Calculated properties

Crystal  Space group  Case  Method  Remark  Result
GeSSe  P3m1  -  r2SCAN meta-GGA  -  density of states within about 0.2 eV of the Fermi energy 0.114 states/eV per atom
CuAu-ordered GaAlAs2  P-4m2  -  DFT-LDA  -  hole effective mass (harmonic mean over directions) 0.109 m0
CsNa3Se6  Cm  -  DFT (PBEsol)  -  hole effective mass (harmonic mean over directions) 1.363 m0
La2AuZn  P4/mmm  -  PET-OMat-S (machine-learned potential)  -  average volume per atom 26.8 Å³/atom
ZrTiSe2S2  P3m1  +1% biaxial strain in the (0001) plane  PBE+D3(BJ)  -  relative change in the (0001) interplanar spacing -0.418 %
Eu2Cu9Co3As7  P-6  -  PBE+U  -  lattice parameter a 9.706 Å; c-axis lattice parameter 3.950 Å
Sn5CdO6  Pmm2  +1% biaxial strain in the (001) plane, other dimensions held  PBE+D3(BJ)  -  theoretical bandgap 0.00 eV
Si2CGe  R3m  +1.6% biaxial strain parallel to (0001)  DFT (PBE)  doubtful  c-axis lattice parameter 17.75 Å; relative change in the (0001) interplanar spacing -0.877 %